Computed values

Sc2Zr2N2S3 (R-3m) by r2SCAN → energy width of the hyperbolic regime 0.90 eV, chroma 22, L* value 58, CIELAB red–green component 4, CIE 1976 colour parameter b* 22, smallest principal value of ħω_p 0.87 eV
LiCa2Pt (Fm-3m) by r2SCAN → energy width of the hyperbolic regime 0.00 eV, chroma 38, L* value 84, CIELAB red–green component -9, CIE 1976 colour parameter b* 37, smallest principal value of ħω_p 4.06 eV
KBaCu4As4 (Cmmm) by r2SCAN+rVV10 → energy width of the hyperbolic regime 0.00 eV, chroma 1, L* value 74, CIELAB red–green component 0.00, CIE 1976 colour parameter b* -1, smallest principal value of ħω_p 3.15 eV
ScZrTi2Ni2 (Pmc2_1) by r2SCAN → energy width of the hyperbolic regime 0.00 eV, chroma 2, L* value 76, CIELAB red–green component 2, CIE 1976 colour parameter b* 2, smallest principal value of ħω_p 1.46 eV